Within DFT-PBEsol, Cd4Ge4As7P in R3m is found to have a theoretical density of 5.333 g/cm3, a mean NN distance of 2.443 Å, a lattice parameter a of 8.316 Å, a c-axis lattice parameter of 20.21 Å, an average distance between P and its 4 nearest neighbours of 2.416 Å and an average distance between As and its 4 nearest neighbours of 2.560 Å. ZrTi₅Sn₂ in Pmm2, No. 25 was studied in DFT-r2SCAN, where its theoretical density equals 6.291 g/cm3, its mean NN distance equals 2.863 Å, its lattice parameter a equals 4.801 Å, its cell parameter along the b axis equals 5.805 Å, its c-axis lattice parameter equals 5.380 Å and its average distance between Ti and its 12 nearest neighbours equals 2.982 Å.